Calculated properties

| Crystal | Space group | Functional | Remark | Magnetization M [μ_B/atom] |
|---|---|---|---|---|
| ScTiTa2CN3 | P3m1 | r2SCAN | - | 0.00 |
| Mn3FeIr6 | P4/mmm | r2SCAN | - | 0.00 |
| Li$_3$AgF$_6$ | R$\bar{3}$, No. 148 | r2SCAN | - | 0.00 |
| Bi(N3)3 | P-1 | r2SCAN+rVV10 | - | 0.00 |
| CoMn$_2$F$_6$ | P$\bar{1}$, No. 2 | r2SCAN+U | - | 0.78 |
| Ta2ReTc | Fm-3m | PBEsol | - | 0.00 |
| Na$_4$Zn$_2$SnGe | Pmmn, No. 59 | r2SCAN+rVV10 | - | 0.00 |
| NbVF$_8$ | Cmmm, No. 65 | r2SCAN+U | - | 0.00 |
| ZnFeTi$_2$O$_6$ | P1, No. 1 | r2SCAN+U | the magnetic order is undecided | 0.00 |
| Cs2TiGe3O9 | P63/m | r2SCANh | - | 0.00 |
| cadmium sulphate | I$\bar{4}$2m, No. 121 | r2SCAN | - | 0.00 |
| NaSn2P2 | R-3m | rev-vdW-DF2 | - | 0.00 |
| CuBe$_3$ | P6$_3$/mmc, No. 194 | PBE | - | 0.00 |
| Rb$_2$WCl$_6$ | I4/mmm, No. 139 | r2SCAN+U+rVV10 | - | 0.00 |
| GeAs$_2$O$_5$ | I$\bar{4}$, No. 82 | PBE | - | 0.00 |
| CsVOF3 | P4bm | r2SCAN | - | 0.00 |